[PBEsol] MoWS₄, two-dimensional crystal, -1% uniaxial strain in its plane, at right angles to a shortest lattice vector: directionally averaged hole effective mass (harmonic mean) = 0.494 m0, elastic strain energy = 1.527 meV/atom, uniaxial membrane stress (negative in compression) = -1.512 N/m
[WC] SnAg₂BaS₄ (space group I222): directionally averaged hole effective mass (harmonic mean) = 0.431 m0
[PBEsol] Pb3Ti2SnO9 (space group P4/mmm), at 3 GPa (remark: doubtful): directionally averaged hole effective mass (harmonic mean) = 0.456 m0
[GLLB-SC] Pt₄SeS₇, two-dimensional crystal, +2% biaxial strain in its plane: directionally averaged hole effective mass (harmonic mean) = 1.534 m0
[r2SCAN] LaYAl2O6 (space group R32) (remark: doubtful): directionally averaged hole effective mass (harmonic mean) = 1.024 m0
[PBEsol] Cs2Pb2Cl3Br3 (space group Cm), +1.6% biaxial strain in the (100) plane: directionally averaged hole effective mass (harmonic mean) = 0.241 m0
[PBE] Si3Ge7 (space group Cm): directionally averaged hole effective mass (harmonic mean) = 0.075 m0
[r²SCAN+rVV10] Mg₄Te₃S (space group Cm): directionally averaged hole effective mass (harmonic mean) = 0.549 m0